Calculated properties

1. Ag2CuPO4 in P1, +0.8% uniaxial strain along [001]: BEEF-vdW mean electron effective mass 0.91 electron masses
2. Al1 As1 S1 Si1 in P3m1, (0001) in-plane biaxial strain of +1%: optB88-vdW mean electron effective mass 0.57 electron masses
3. CTe2 in P42/mnm: r2SCAN+D3(BJ) (remark: doubtful: two programs disagree under rVV10) mean electron effective mass 0.65 electron masses
4. fergusonite LaNbO₄: r2SCAN+D3(BJ)-ATM+SOC (remark: doubtful) mean electron effective mass 1.30 electron masses
5. Se8 W2 Zr1 in P3̄m1: mTASK (remark: doubtful) mean electron effective mass 0.64 electron masses
6. Ag1 Cu1 Ga2 O4 in P6̄m2: EV93 mean electron effective mass 0.44 electron masses
7. C6H6 in Pbca, +2.25% biaxial strain in the (010) plane: rVV10 (remark: doubtful) mean electron effective mass 1.74 electron masses
8. C₁₄H₁₂N₂S₄ in P1̄: rVV10 (remark: doubtful) mean electron effective mass 1.33 electron masses